DFT results

Lu₂Sc₄WN₈ [Imm2] by DFT (r2SCAN) => ΔE_f -1.75 eV per atom
Li₂Zn₅TiS₈ [P4̄] by DFT (r2SCAN) => ΔE_f -1.12 eV per atom
Ag₃Al₂O₄ [R3̄m] by DFT (r2SCAN) => ΔE_f -1.91 eV per atom
Cs2Au3Se4 [Fmmm] by DFT (PBEsol) => ΔE_f -0.39 eV per atom
Ge2Si17 [R3] by hybrid DFT (HSE06) => ΔE_f 0.01 eV per atom
TlAg₆Cu₆Al₁₁S₂₄ [C2] by r2SCANh => ΔE_f -0.89 eV per atom
Co₂CN [P6̄m2] by DFT (PBEsol) => ΔE_f 0.52 eV per atom
TiNb8Ga8Sb7 [P4mm] by r2SCAN+rVV10 => ΔE_f -0.24 eV per atom
Hg4Ti2Te3S [P3m1], no spin by DFT (r2SCAN) => ΔE_f -0.57 eV per atom
Ba₃Cd₂As₂S₂ [R3̄m] by r2SCAN+rVV10 => ΔE_f -1.53 eV per atom
LiMg₇GeV₁₅O₃₂ [P1] by r2SCAN+U => ΔE_f -2.64 eV per atom
olivine-type CaYGaO₄ by hybrid DFT (HSE06) => ΔE_f -2.95 eV per atom
Ga₂Al₄O₉ [C2/m] by DFT (r2SCAN) => ΔE_f -2.89 eV per atom
Cu₁₆ZnGa₆ZrB₈S₃₂ [C2] by r2SCANh => ΔE_f -0.63 eV per atom
Na₂TeO₄ [Pbam] by hybrid DFT (HSE06) => ΔE_f -1.40 eV per atom; vs expt.: Na2TeO4 (phase not stated): formation enthalpy = -1270.7 kJ/mol, or -1.8814 eV/atom (298 K)
MgNi₂(BO₃)₂ [Pnnm] by r2SCAN+U => ΔE_f -2.24 eV per atom
Sc2HfC2 [P-3m1] by DFT (r2SCAN) => ΔE_f -0.80 eV per atom
HfPbBi [Fddd] by DFT (r2SCAN) => ΔE_f -0.10 eV per atom
Rb₂ZnSnTe₄ [I4̄2m] by r2SCAN+rVV10 => ΔE_f -0.78 eV per atom
Cs₂SrCaI₆ [P2₁/c] by DFT (r2SCAN) => ΔE_f -1.88 eV per atom
Ag₃MgAl₃S₇ [R3] by DFT (r2SCAN) => ΔE_f -0.96 eV per atom
Sc2Te2Se [R-3m] by DFT (r2SCAN) => ΔE_f -1.54 eV per atom
HgIn₄Te₇ [C2] by r2SCAN+rVV10 => ΔE_f -0.39 eV per atom
Ca2MgTiO5 [Ima2] by SCAN => ΔE_f -3.27 eV per atom
Mg₃₁SnTe₂₄S₈ [Cmm2] by HSEsol => ΔE_f -1.08 eV per atom
KTl3Zn2B4O10 [P1] by DFT (r2SCAN) => ΔE_f -1.97 eV per atom
Pd₃Pb₃Bi₄ [R3̄], no spin by r2SCAN+rVV10 => ΔE_f -0.15 eV per atom
CaHf6C5Bi2 [R-3m] by DFT (r2SCAN) => ΔE_f -0.84 eV per atom
Lu₂HfO₄Se [R3̄m] by DFT (r2SCAN) => ΔE_f -3.46 eV per atom
Gd₈O₁₁(O₂) [P2/m] by r2SCAN+rVV10 => ΔE_f -3.55 eV per atom
Ba₂WRe₂O₁₂ [C2/c] by DFT (r2SCAN) => ΔE_f -2.42 eV per atom
TlSc₃Zr₂N₄ [P6₃/mmc] by DFT (r2SCAN) => ΔE_f -1.73 eV per atom